Relaxed structures from a DFT study of Al on Si's site at the Si core of the 90° Shockley partial in SiC (F-43m)

They can include metastable forms and reference structures, such as a clean host or a free molecule. Learned potentials proposed many of the starting structures, and made any amorphous part.

The defect in the dipole's cell (AlC288Si287, charge -1), relaxed in r2SCAN:
576
Lattice="15.0888 -15.1411 0.0158 16.9147 15.1411 -0.0209 0 0 12.3218" pbc="T T T"
C 12.054 -10.415 0.011
Si 13.837 -9.778 0.01
C 8.443 -7.88 0.018
C 13.824 -7.884 0.007
Si 15.609 -7.254 0.006
C 15.646 -5.364 0.006
C 20.927 -5.381 0.006
Si 22.7 -4.788 0.023
Si 6.599 -4.695 0.015
Si 17.433 -4.734 0.004
C 22.754 -2.901 0.025
C 27.845 -2.918 0.008
C 6.518 -2.817 0.012
C 12.197 -2.823 0.001
C 17.54 -2.845 0.001
Si 2.876 -2.194 0.01
Si 14.032 -2.195 0.004
C 2.613 -0.308 0.029
C 14.3 -0.314 0.003
Si 0.811 0.321 0.004
C 16.28 2.211 -0.001
C 27.267 2.158 0.006
Si 18.078 2.842 -0.005
Si 29.044 2.83 -0.006
Si 12.817 2.892 -0.001
C 18.154 4.733 0.001
C 23.549 4.683 0.029
C 12.87 4.763 0.006
Si 25.352 5.334 0.005
Si 14.627 5.375 0.003
Si 19.949 5.355 0.006
C 9.34 7.24 -0.002
C 14.637 7.255 0.006
C 19.966 7.252 0.003
Si 11.103 7.848 0.021
Si 16.4 7.887 0.001
Si 21.755 7.888 0.008
C 11.081 9.713 0.048
C 16.363 9.774 -0.003
C 21.728 9.785 -0.003
Si 12.827 10.353 0.006
Si 18.127 10.409 -0.007
C 18.03 12.298 -0.015
Si 14.47 12.906 -0.017
Si 10.906 0.475 0.102
Si 23.544 2.757 0.066
Si 24.523 -2.325 0.171
C 25.057 -0.5 0.607
Al 8.756 0.46 1.182
C 26.591 -0.494 1.317
C 13.052 -12.936 1.547
Si 14.815 -12.296 1.55
C 14.738 -10.407 1.548
C 20.031 -10.369 1.53
Si 16.507 -9.772 1.547
C 11.131 -7.887 1.548
C 16.492 -7.885 1.545
C 21.775 -7.88 1.538
Si 12.931 -7.252 1.548
Si 18.263 -7.252 1.544
C 12.968 -5.353 1.548
C 18.293 -5.369 1.544
Si 20.067 -4.754 1.546
Si 9.367 -4.651 1.511
Si 14.772 -4.728 1.547
C 20.151 -2.869 1.54
C 14.881 -2.837 1.548
C 9.409 -2.729 1.452
Si 16.696 -2.203 1.54
Si 11.333 -2.144 1.528
C 22.173 -0.382 1.49
C 16.941 -0.318 1.527
Si 18.762 0.311 1.499
Si 30.174 0.311 1.511
C 3.26 2.228 1.532
C 13.647 2.218 1.541
C 18.962 2.2 1.529
C 8.429 2.374 1.482
Si 15.421 2.847 1.541
Si 20.794 2.805 1.534
Si 4.988 2.898 1.513
Si 10.178 2.928 1.519
C 15.496 4.736 1.543
C 20.847 4.71 1.544
C 26.244 4.667 1.54
C 10.223 4.792 1.538
Si 6.699 5.4 1.508
Si 11.986 5.376 1.544
Si 17.273 5.367 1.542
C 17.29 7.259 1.542
Si 13.747 7.871 1.548
Si 19.07 7.891 1.541
C 13.714 9.749 1.549
C 19.04 9.787 1.536
Si 15.462 10.394 1.537
Si 20.821 10.432 1.536
C 15.37 12.28 1.524
Si 17.11 12.93 1.523
C 16.885 14.821 1.518
Si 11.132 -9.802 1.552
Si 23.546 -7.296 1.55
Si 7.546 -7.227 1.561
C 23.542 -5.446 1.56
C 7.551 -5.299 1.551
Si 25.292 -4.84 1.626
C 3.823 -2.813 1.556
Si 21.925 -2.273 1.554
Si 26.965 -2.33 1.555
Si 5.616 -2.146 1.569
C 5.343 -0.258 1.605
C 11.761 -0.304 1.59
Si 3.489 0.342 1.559
Si 13.492 0.326 1.557
Si 26.269 2.729 1.553
Si 22.654 5.331 1.568
C 11.99 7.243 1.557
C 22.667 7.252 1.55
C 25.264 -2.996 1.716
C 24.384 2.108 1.657
Si 23.921 0.232 1.87
Si 8.616 -2.1 3.039
C 9.115 -0.316 2.99
C 29.277 -0.337 3.01
Si 21.342 0.268 3.019
Si 27.402 0.264 2.964
Si 7.582 2.957 3.011
C 15.714 -12.927 3.088
Si 17.467 -12.288 3.091
C 12.051 -10.423 3.089
C 17.395 -10.403 3.086
Si 13.835 -9.782 3.087
Si 19.152 -9.763 3.08
C 8.443 -7.884 3.098
C 13.824 -7.888 3.086
C 19.132 -7.889 3.082
Si 15.609 -7.256 3.085
Si 20.896 -7.275 3.081
Si 10.237 -7.228 3.085
C 15.647 -5.367 3.084
C 20.904 -5.416 3.085
C 10.258 -5.304 3.074
Si 22.67 -4.847 3.093
Si 12.081 -4.701 3.088
Si 17.432 -4.735 3.083
Si 6.654 -4.633 3.096
C 22.677 -3.02 3.09
C 27.848 -2.904 3.103
C 12.167 -2.807 3.097
C 17.537 -2.848 3.08
C 6.646 -2.673 3.098
Si 2.868 -2.198 3.088
Si 14.022 -2.188 3.089
Si 19.326 -2.223 3.077
C 2.624 -0.307 3.083
C 14.304 -0.306 3.111
C 19.549 -0.335 3.057
Si 0.825 0.322 3.068
Si 10.853 0.332 3.093
Si 16.105 0.323 3.086
C 11.011 2.23 3.059
C 16.287 2.212 3.078
C 21.659 2.157 3.097
C 27.243 2.163 3.065
C 5.822 2.353 3.07
Si 12.781 2.848 3.074
Si 18.085 2.84 3.074
Si 29.033 2.819 3.06
C 12.846 4.732 3.084
C 18.159 4.735 3.079
C 23.546 4.682 3.13
C 7.573 4.815 3.054
Si 25.353 5.33 3.088
Si 9.341 5.395 3.071
Si 14.615 5.359 3.082
Si 19.956 5.358 3.083
C 14.628 7.243 3.086
C 9.338 7.253 3.083
C 19.977 7.264 3.081
Si 11.107 7.844 3.102
Si 16.395 7.881 3.081
Si 21.772 7.907 3.086
C 11.091 9.699 3.13
C 16.359 9.769 3.077
C 21.762 9.828 3.077
Si 12.826 10.356 3.095
Si 18.124 10.406 3.074
C 18.025 12.295 3.065
Si 14.465 12.916 3.056
Si 6.027 0.503 3.213
Si 23.533 2.758 3.186
Si 24.357 -2.349 3.268
C 23.846 -0.514 3.732
Si 8.117 0.502 4.27
C 22.306 -0.502 4.405
C 26.733 -0.381 4.548
C 13.037 -12.939 4.622
Si 14.809 -12.302 4.626
C 14.734 -10.411 4.628
C 20.028 -10.363 4.632
Si 11.15 -9.78 4.63
Si 16.505 -9.776 4.626
C 11.141 -7.874 4.624
C 16.489 -7.888 4.625
C 21.775 -7.875 4.625
Si 18.259 -7.256 4.622
Si 23.546 -7.286 4.638
Si 7.544 -7.23 4.638
Si 12.936 -7.248 4.625
C 12.974 -5.354 4.622
C 18.288 -5.376 4.624
C 23.544 -5.429 4.646
C 7.549 -5.304 4.636
Si 20.061 -4.767 4.623
Si 9.368 -4.667 4.631
Si 14.776 -4.729 4.623
C 20.137 -2.892 4.621
C 3.805 -2.832 4.624
C 9.406 -2.755 4.636
C 14.888 -2.841 4.623
Si 21.907 -2.329 4.612
Si 26.959 -2.274 4.633
Si 16.699 -2.204 4.621
Si 5.577 -2.145 4.628
C 16.945 -0.319 4.621
Si 3.421 0.334 4.643
Si 13.441 0.336 4.648
Si 18.744 0.315 4.603
Si 30.153 0.308 4.569
C 3.252 2.228 4.622
C 13.638 2.221 4.62
C 18.95 2.205 4.617
C 8.433 2.322 4.556
Si 15.421 2.845 4.617
Si 20.775 2.82 4.622
Si 26.339 2.808 4.638
Si 4.98 2.908 4.618
Si 10.191 2.895 4.595
C 15.493 4.734 4.622
C 20.84 4.72 4.628
C 26.279 4.711 4.623
C 10.214 4.766 4.609
Si 22.647 5.342 4.65
Si 6.697 5.404 4.597
Si 11.981 5.366 4.625
Si 17.273 5.364 4.62
C 11.986 7.234 4.639
C 17.289 7.255 4.621
C 22.664 7.258 4.631
Si 13.746 7.864 4.627
Si 19.069 7.886 4.621
C 13.716 9.74 4.628
C 19.036 9.78 4.614
Si 15.461 10.395 4.616
Si 20.815 10.423 4.614
C 15.368 12.285 4.602
Si 17.11 12.931 4.601
C 16.887 14.823 4.582
Si 25.301 -4.828 4.684
C 25.278 -2.975 4.741
Si 11.297 -2.152 4.652
C 5.163 -0.283 4.679
C 11.599 -0.27 4.696
C 24.557 2.142 4.742
Si 24.989 0.258 4.954
C 7.814 -0.285 5.985
Si 21.515 0.26 6.049
Si 8.32 -2.138 6.1
C 19.639 -0.338 6.102
C 29.359 -0.34 6.125
Si 27.567 0.263 6.082
C 21.691 2.158 6.138
C 5.871 2.257 6.146
Si 7.588 2.932 6.104
C 7.576 4.791 6.131
Si 9.343 5.383 6.148
C 18.028 12.298 6.146
Si 14.47 12.906 6.143
C 15.706 -12.927 6.169
Si 17.457 -12.286 6.171
C 12.054 -10.416 6.171
C 17.393 -10.398 6.168
Si 13.837 -9.779 6.17
Si 19.147 -9.743 6.162
C 8.443 -7.882 6.179
C 13.824 -7.885 6.167
C 19.136 -7.868 6.164
Si 15.609 -7.255 6.166
Si 20.905 -7.253 6.164
Si 10.243 -7.241 6.167
C 15.647 -5.364 6.166
C 20.927 -5.379 6.168
C 10.276 -5.335 6.156
Si 22.7 -4.788 6.184
Si 6.601 -4.693 6.174
Si 12.093 -4.716 6.163
Si 17.433 -4.734 6.164
C 22.754 -2.901 6.186
C 27.845 -2.918 6.169
C 6.522 -2.805 6.17
C 12.2 -2.827 6.162
C 17.541 -2.845 6.161
Si 2.874 -2.195 6.172
Si 14.037 -2.197 6.163
Si 19.338 -2.22 6.153
C 2.61 -0.309 6.189
C 14.305 -0.315 6.164
Si 0.809 0.32 6.163
Si 16.098 0.322 6.152
Si 6.046 0.359 6.18
C 16.28 2.211 6.159
C 27.267 2.157 6.166
C 11.072 2.346 6.153
Si 18.079 2.842 6.156
Si 23.544 2.757 6.227
Si 29.044 2.829 6.154
Si 12.823 2.895 6.16
C 18.154 4.733 6.162
C 23.549 4.683 6.19
C 12.867 4.763 6.167
Si 25.352 5.333 6.167
Si 14.628 5.375 6.164
Si 19.95 5.355 6.166
C 9.339 7.24 6.159
C 14.636 7.254 6.167
C 19.966 7.253 6.164
Si 11.103 7.848 6.181
Si 16.399 7.887 6.162
Si 21.756 7.889 6.169
C 11.081 9.713 6.209
C 16.362 9.774 6.157
C 21.73 9.789 6.158
Si 12.826 10.353 6.167
Si 18.127 10.409 6.154
Si 24.523 -2.325 6.332
Si 10.919 0.498 6.292
C 25.057 -0.5 6.768
Si 8.818 0.503 7.33
C 26.591 -0.494 7.477
C 9.413 -2.735 7.614
C 8.449 2.318 7.63
C 13.05 -12.936 7.707
Si 14.813 -12.296 7.71
C 14.737 -10.407 7.709
C 20.028 -10.365 7.69
Si 11.133 -9.804 7.714
Si 16.506 -9.772 7.708
C 11.132 -7.89 7.71
C 16.491 -7.885 7.706
C 21.774 -7.881 7.7
Si 12.932 -7.255 7.709
Si 18.262 -7.251 7.705
Si 23.546 -7.296 7.712
Si 7.546 -7.228 7.721
C 12.97 -5.356 7.708
C 18.293 -5.368 7.705
C 23.542 -5.446 7.721
C 7.551 -5.297 7.711
Si 20.067 -4.752 7.707
Si 9.37 -4.66 7.672
Si 14.774 -4.73 7.707
C 20.151 -2.868 7.701
C 3.821 -2.814 7.717
C 14.885 -2.839 7.707
Si 21.925 -2.272 7.715
Si 26.965 -2.331 7.716
Si 11.343 -2.152 7.687
Si 16.699 -2.204 7.7
Si 5.608 -2.141 7.731
C 22.173 -0.381 7.651
C 11.763 -0.301 7.745
C 16.946 -0.318 7.686
Si 3.474 0.342 7.722
Si 13.506 0.326 7.718
Si 18.765 0.311 7.659
Si 30.172 0.311 7.671
C 3.256 2.229 7.692
C 13.65 2.219 7.702
C 18.963 2.2 7.69
Si 26.269 2.728 7.714
Si 15.425 2.848 7.702
Si 20.795 2.805 7.695
Si 4.98 2.905 7.676
Si 10.2 2.942 7.687
C 15.496 4.736 7.704
C 20.847 4.71 7.704
C 26.244 4.666 7.701
C 10.219 4.794 7.7
Si 22.654 5.331 7.729
Si 6.696 5.4 7.67
Si 11.988 5.377 7.706
Si 17.274 5.367 7.702
C 11.988 7.242 7.718
C 17.29 7.259 7.703
C 22.668 7.253 7.711
Si 13.746 7.87 7.709
Si 19.071 7.891 7.702
C 13.713 9.748 7.71
C 19.04 9.787 7.697
Si 15.462 10.394 7.698
Si 20.821 10.433 7.697
C 15.369 12.279 7.685
Si 17.108 12.93 7.684
C 16.882 14.821 7.677
Si 25.291 -4.841 7.787
C 5.318 -0.256 7.768
C 24.384 2.108 7.818
C 25.263 -2.996 7.876
Si 23.921 0.232 8.031
C 9.104 -0.275 9.052
Si 27.402 0.264 9.125
C 15.711 -12.927 9.248
C 17.393 -10.402 9.247
Si 13.835 -9.783 9.249
Si 19.149 -9.761 9.242
C 13.824 -7.888 9.248
C 19.131 -7.887 9.243
Si 15.609 -7.256 9.247
Si 20.895 -7.274 9.241
Si 10.238 -7.23 9.246
C 15.647 -5.367 9.246
C 20.903 -5.415 9.246
C 10.26 -5.305 9.234
Si 12.084 -4.704 9.247
Si 17.432 -4.735 9.245
C 17.537 -2.847 9.242
Si 14.029 -2.19 9.249
Si 19.326 -2.223 9.239
Si 8.609 -2.098 9.188
C 2.61 -0.307 9.242
C 19.55 -0.334 9.218
C 29.277 -0.337 9.172
Si 0.818 0.322 9.229
Si 16.111 0.322 9.244
Si 21.342 0.269 9.181
C 11.017 2.235 9.221
C 16.289 2.212 9.239
C 27.243 2.163 9.226
C 5.816 2.357 9.225
Si 18.087 2.841 9.235
Si 29.033 2.819 9.222
Si 7.577 2.943 9.181
Si 12.789 2.85 9.239
C 12.847 4.733 9.245
C 18.16 4.735 9.24
C 7.577 4.802 9.203
Si 25.353 5.33 9.248
Si 9.341 5.395 9.237
Si 14.617 5.36 9.244
Si 19.956 5.359 9.244
C 14.628 7.243 9.247
C 9.337 7.251 9.244
C 19.977 7.265 9.242
Si 16.395 7.881 9.243
Si 21.772 7.908 9.247
C 16.359 9.769 9.238
C 21.763 9.83 9.237
Si 18.123 10.406 9.235
C 18.023 12.294 9.225
Si 14.464 12.915 9.217
Si 17.463 -12.286 9.252
C 12.051 -10.423 9.251
C 8.443 -7.884 9.258
Si 22.669 -4.847 9.254
Si 6.654 -4.631 9.257
C 22.677 -3.02 9.251
C 27.848 -2.904 9.264
C 12.172 -2.811 9.253
C 6.647 -2.666 9.254
Si 2.865 -2.197 9.25
C 14.313 -0.309 9.266
Si 10.877 0.342 9.251
C 21.659 2.157 9.258
Si 23.533 2.758 9.347
C 23.546 4.682 9.29
Si 11.106 7.843 9.264
C 11.09 9.698 9.291
Si 12.826 10.356 9.256
Si 24.357 -2.349 9.429
Si 6.01 0.504 9.364
C 23.846 -0.514 9.893
Si 8.104 0.502 10.403
C 22.306 -0.502 10.566
C 26.734 -0.381 10.71
Si 30.152 0.308 10.732
C 8.433 2.318 10.712
C 16.886 14.824 10.744
C 13.037 -12.939 10.784
Si 14.808 -12.302 10.788
C 14.734 -10.411 10.79
C 20.027 -10.362 10.79
Si 11.15 -9.78 10.791
Si 16.505 -9.775 10.788
C 11.141 -7.873 10.786
C 16.489 -7.888 10.787
C 21.776 -7.877 10.78
Si 18.259 -7.256 10.784
Si 23.546 -7.286 10.8
Si 7.545 -7.228 10.799
Si 12.936 -7.247 10.787
C 12.973 -5.353 10.784
C 18.288 -5.376 10.785
C 23.544 -5.429 10.806
C 7.551 -5.3 10.796
Si 20.061 -4.767 10.785
Si 25.3 -4.829 10.846
Si 9.369 -4.658 10.786
Si 14.776 -4.729 10.785
C 20.137 -2.892 10.783
C 3.807 -2.831 10.784
C 14.888 -2.841 10.785
C 9.412 -2.738 10.779
Si 21.907 -2.329 10.773
Si 26.959 -2.274 10.794
Si 11.306 -2.15 10.807
Si 16.699 -2.204 10.783
Si 5.581 -2.136 10.794
C 5.142 -0.278 10.824
C 11.623 -0.278 10.83
C 16.943 -0.318 10.783
Si 3.41 0.337 10.799
Si 13.445 0.333 10.802
Si 18.743 0.315 10.765
C 3.248 2.231 10.78
C 13.64 2.218 10.781
C 18.95 2.205 10.779
Si 15.421 2.844 10.779
Si 20.775 2.82 10.783
Si 26.339 2.808 10.799
Si 4.978 2.908 10.78
Si 10.19 2.893 10.765
C 15.494 4.734 10.783
C 20.84 4.72 10.789
C 26.279 4.712 10.784
C 10.214 4.765 10.77
Si 22.648 5.343 10.811
Si 6.698 5.4 10.755
Si 11.981 5.365 10.789
Si 17.273 5.364 10.781
C 11.986 7.234 10.8
C 17.289 7.255 10.782
C 22.665 7.259 10.792
Si 13.746 7.864 10.789
Si 19.069 7.887 10.782
C 13.716 9.74 10.789
C 19.036 9.78 10.775
Si 15.461 10.395 10.777
Si 20.816 10.424 10.776
C 15.368 12.285 10.763
Si 17.109 12.931 10.763
C 25.278 -2.975 10.902
C 24.558 2.142 10.903
Si 24.989 0.259 11.116
C 7.769 -0.339 12.021
Si 8.312 -2.124 12.24
Si 21.514 0.259 12.211
Si 27.567 0.263 12.243
C 15.707 -12.927 12.331
Si 17.459 -12.287 12.332
C 17.394 -10.398 12.329
Si 19.15 -9.745 12.324
C 19.137 -7.87 12.325
Si 20.907 -7.256 12.323
Si 10.242 -7.236 12.327
C 10.273 -5.328 12.315
Si 12.09 -4.711 12.324
Si 19.337 -2.221 12.315
C 19.637 -0.338 12.264
C 29.36 -0.34 12.287
Si 16.093 0.322 12.314
Si 6.056 0.35 12.314
C 21.691 2.158 12.3
C 5.869 2.253 12.299
C 11.072 2.342 12.31
Si 7.589 2.93 12.278
C 7.573 4.796 12.283
Si 9.342 5.38 12.311
